First-principles data

BaLu2F8 (No. 12) was studied in HSE06 hybrid DFT, where its calculated smallest valence-to-conduction band separation at the same k-point equals 9.60 eV.